DFT results

We ran HSE06 on orthorhombic Ca2Co2AgAuGe4 in C222, orthorhombic (remark: not the ground state) and found that its magnetic moment per atom is 0.40 μB per atom.

We ran r2SCAN+rVV10 on rhombohedral V4Cr in R-3m, rhombohedral and found that its electronic density of states near the Fermi level (within about 0.2 eV) is 1.302 states/eV per atom.

We ran r²SCAN on half-Heusler HfIrBi in F-43m, cubic and found that its speed of sound (longitudinal, polycrystalline) is 4.009 km/s, its aggregate shear-wave velocity VS is 2.054 km/s and its elastic-constant Debye temperature TD is 244.6 K.

We ran PBEsol on Ba2Cd2Au4ZnCu in C222 (remark: doubtful) and found that its electronic density of states near the Fermi level (within about 0.2 eV) is 0.385 states/eV per atom.